Calculated properties

| Crystal | System | Theory | Remark | Log10 of the rate constant of the reaction from the adsorbed state in s⁻¹ (400 °C) |
|---|---|---|---|---|
| amorphous SiO2 with 4.1 OH/nm² | reaction [C2H2N3]* + MoO2Cl2 → Cl* + [C2H2N3]MoO2Cl at a full inhibitor layer of 1,2,4-triazole (bound by triazole + OH* → C2H2N3* + H2O; 3.4 per nm²), less one molecule per cell,, 1.45 nm² slab cell, gas phase at 10 Pa | transition-state theory on ωB97M-V//r2SCAN+rVV10 | not checked against measurements; one patch of a glass that a learned potential made; the slab has a lower form; with estimated vibrations | 3.6 |